Computed values

| Compound | Symmetry | Theory | Absorption threshold for vertical transitions at α = 1 μm⁻¹ [eV] | Calculated energy difference ΔE (absorption onset minus band gap) [eV] | Absorption threshold for vertical transitions at α = 10 μm⁻¹ [eV] | 589 nm absorption coefficient due to k-conserving transitions [per μm] | Ideal solar cell efficiency for a 0.5 μm thick absorber with direct absorption only [%] |
|---|---|---|---|---|---|---|---|
| calcium metavanadate | No. 162 | r2SCAN shifted to the HSE06 gap | 3.22 | 0.13 | 3.31 | 0.00 | 2.6 |
| C10H10Br4Cl2N2O2U | No. 2 | r2SCAN shifted to the HSE06 gap + spin-orbit coupling | 3.54 | 0.04 | 4.47 | 0.00 | 1.0 |
| KNaUBr6 | No. 163 | r2SCAN+U shifted to the HSE06 gap | 4.00 | 0.84 | 4.13 | 0.00 | 0.4 |
| TlCrO4 | No. 62 | r2SCAN shifted to the HSE06 gap | 3.12 | 0.09 | 3.48 | 0.00 | 3.1 |
| Li2MgGeCl6 | R3 | r2SCAN shifted to the HSE06 gap | 4.91 | 0.03 | 5.00 | 0.00 | 0.0 |
| calcium copper selenite | No. 15 | r2SCAN shifted to the HSE06 gap | 3.97 | 0.02 | 3.97 | 0.00 | 0.0 |
| C12H10Cl2N2 | No. 2 | r2SCAN+rVV10 shifted to the HSE06 gap | 3.77 | 0.35 | 3.90 | 0.00 | 0.4 |
| K2InAlSe4 | I-4 | r2SCAN+rVV10 shifted to the HSE06 gap | 2.99 | 0.13 | 3.78 | 0.00 | 4.6 |
| Rb2PaI2Br4 | No. 139 | r2SCAN+rVV10 shifted to the HSE06 gap | 4.37 | 1.05 | 5.73 | 0.00 | 0.0 |
| BaZrV2O8 | C2/m | r2SCAN shifted to the HSE06 gap | 4.65 | 0.11 | 5.16 | 0.00 | 0.0 |
| La3CuSnS7 | No. 173 | r2SCAN shifted to the HSE06 gap | 3.11 | 0.23 | 3.39 | 0.00 | 3.4 |
| C6H12N2NiO6 | No. 4 | r2SCAN+U+rVV10 shifted to the HSE06 gap | 5.01 | 0.75 | 6.67 | 0.00 | 0.0 |
| hexagonal delafossite copper scandium oxide | - | r2SCAN shifted to the HSE06 gap | 3.74 | 0.08 | 3.81 | 0.00 | 0.4 |
| CsCrMoF6 | C2/c | r2SCAN+U shifted to the HSE06 gap | 4.98 | 1.07 | 9.58 | 0.00 | 0.0 |
| CoAl2Br8 | No. 12 | r2SCAN+U+rVV10 shifted to the HSE06 gap | 3.75 | 0.04 | 4.41 | 0.00 | 0.4 |
| ScInGeBr6 | P312 | r2SCAN+rVV10 shifted to the HSE06 gap | 3.16 | 0.16 | 3.27 | 0.00 | 2.9 |